RPBE//rev-vdW-DF2 run on HCHO* on Si-terminated NiSi2(111) (remark: the same calculation in rev-vdW-DF2 missed its lab check on binding energies) finished: Gibbs adsorption energy within the harmonic approximation at 200 °C and 10 Pa = 0.41 eV, Gibbs adsorption energy within the harmonic approximation at 300 °C and 10 Pa = 0.67 eV, Gibbs adsorption energy within the harmonic approximation at 400 °C and 10 Pa = 0.93 eV
r2SCAN+rVV10//rev-vdW-DF2 run on CH3CH2CH3/Mo(321) adsorption system (remark: the same calculation in rev-vdW-DF2 missed its lab check on binding energies) finished: Gibbs adsorption energy within the harmonic approximation at 200 °C and 10 Pa = 0.45 eV, Gibbs adsorption energy within the harmonic approximation at 300 °C and 10 Pa = 0.69 eV, Gibbs adsorption energy within the harmonic approximation at 400 °C and 10 Pa = 0.93 eV